{"formula": "substitutional Si on Cu sites at the θ-CuAl₂ (112)[11̄0] symmetric tilt boundary", "case": "1.21 solute atoms/nm²", "xc": "PBEsol", "remark": "not checked against measurements; may include another fault beside the boundary; a lower structure may exist; the solute's site lies off the boundary plane", "E_seg (best site, relative to the matching site in bulk CuAl₂, negative if bound) [eV]": 0.20}